Task: estimate the r²SCAN+rVV10 with HSE06 band edges result for rhombohedral Sr2NBr (10-14) on top of wurtz-stannite Cu2ZnSiS4 (010).
Answer: valence-band offset (Sr2NBr minus Cu2ZnSiS4) 0.68 eV and conduction-band offset (Sr2NBr minus Cu2ZnSiS4) 0.86 eV

Task: estimate the HSE06+SOC result for InxGa1−xP (x = 0.25)/Hg0.125Zn0.875S0.6875Se0.3125 on a (110) GaAs substrate (remark: this method failed a lab check: barrier for electrons).
Answer: conduction-band offset (Hg0.125Zn0.875S0.6875Se0.3125 minus In0.25Ga0.75P) -0.397 eV